{"formula": "tetragonal rutile SnO2", "case": "N_O-Sb_Sn complex, charge +1, spin 1/2, about Cs symmetry, nucleus: Sn with 5 O at 2.02 to 2.07 Å and 1 N at 2.14 Å, 2.14 Å from the atom with the most spin", "xc": "HSE06", "remark": "the isotropic part lacks core polarization", "smallest-magnitude ¹¹⁹Sn A-tensor principal component [MHz]": 229, "A(¹¹⁹Sn) principal value (middle in magnitude) [MHz]": 230, "largest-magnitude ¹¹⁹Sn A-tensor principal component [MHz]": 255}